EAM (force field) run on PtCoFe (P-6m2) finished: volume = 12 Å^3/atom
r²SCAN run on Cu2PtSc4Mg (R-3m), neutral Cu vacancy (V_Cu), 32-atom cell finished: DOS near EF (about ±0.4 eV) = 0.751 states/eV per atom
GGA-PBEsol run on TiMo2GaC2 (P63/mmc), neutral Ga-on-Ti antisite, 48-atom cell finished: DOS near EF (about ±0.4 eV) = 0.435 states/eV per atom
SOGGA run on Al6Ni3CoRu2 (P3m1), neutral Ni vacancy (V_Ni) (site 1 of 3), 36-atom cell finished: DOS near EF (about ±0.4 eV) = 0.461 states/eV per atom
optB86b-vdW run on CuFeO (P4/nmm) (remark: not the ground state) finished: net magnetic moment μ = 1.1 μB/atom
r²SCAN run on Ir2SrB2 (Fddd), neutral Ir vacancy (V_Ir), 30-atom cell finished: DOS near EF (about ±0.4 eV) = 0.226 states/eV per atom
HSE run on cubic SrTiO3 (Pm-3m), Se substituting for O, 1 in 24 (remark: doubtful: it includes the strain energy of another functional's geometry) finished: substitution energy E_sub = 6.4 eV
LDA run on AgF2 (I4/mcm), (101) face, 8.6 Å film (remark: doubtful: it includes the strain energy of another functional's geometry) finished: E_surf = 0.5 J m⁻²
PET-OMAD-S (machine-learned potential) run on SnTi2NbS8 (C2) (remark: doubtful: it includes the strain energy of another functional's geometry) finished: heat of formation = -1.0 eV atom⁻¹
MACE-MPA-0 (machine-learned potential) run on V5MoFe2 (I4/mmm) finished: shear modulus (VRH average) = 80.61 GPa, VRH Young's modulus = 215.7 GPa, C11 = 332.6 GPa, C12 = 156.8 GPa, C13 = 165.7 GPa, C33 = 360.6 GPa
HSE run on PtLaMg2 (Cmcm) finished: compression modulus = 63 GPa
r²SCAN+D3(BJ)-ATM run on InGeS3, neutral Ge-on-S antisite (Ge_S) (site 3 of 3) in a sheet, 30-atom cell (remark: doubtful) finished: VBM depth below vacuum = 5.5 eV
r²SCAN run on RhCa2N2 (I4/mmm), neutral Ca vacancy (V_Ca), 25-atom cell finished: DOS near EF (about ±0.4 eV) = 0.634 states/eV per atom
PET-OMAD-S (machine-learned potential) run on Rh2Ru (I4/mmm) finished: volume = 13 Å^3/atom
r²SCAN run on Pd5Au2Ag (Pbam), neutral Pd vacancy (site 2 of 3), 32-atom cell finished: DOS near EF (about ±0.4 eV) = 1.003 states/eV per atom
r²SCAN+D3(BJ) run on HgScRbBr6 (P312), (11-20) face, 10.6 Å film finished: E_vac − E_CBM = 4.7 eV
BEEF-vdW run on ordered Sc0.5Ga0.5N (C2/m), (010) face, 7.7 Å film (remark: doubtful: the cell's symmetry or starting geometry may have kept it from a lower structure) finished: E_vac − E_CBM = 4.0 eV
r²SCAN run on Cd6S2Se3Te (P31m), (10-10) face, 6.4 Å film finished: VBM depth below vacuum = 6.0 eV
SG4 run on BiSnAg (R-3m), (10-11) face, 11.5 Å film (remark: doubtful: it includes the strain energy of another functional's geometry) finished: E_surf = 0.5 J m⁻²
r²SCAN run on PtCoGeSi (Pmc21), Ga incorporated on the Co sublattice (Ga_Co), 1 in 8 finished: DOS near EF (about ±0.4 eV) = 0.276 states/eV per atom
GGA-PBEsol run on ordered In0.2Al0.8P (I-4) finished: volume = 21 Å^3/atom
AM05 run on La4Mg4N4S3O (Cm) (remark: doubtful: it includes the strain energy of another functional's geometry) finished: heat of formation = -1.4 eV atom⁻¹
GGA-PBEsol run on SnIr2U2 (P4/mbm), (100) face, 3.8 Å film finished: net magnetic moment μ = 0.7 μB/atom
r²SCAN+rVV10 run on CaTi2O4-type Cr2FeO4, neutral Cr vacancy (V_Cr), 42-atom cell (remark: doubtful: the moment doesn't fit the electron count, so bands are partly filled on this k-mesh) finished: total spin moment per cell = 3.278 μB, largest on-site spin moment = 3.771 μB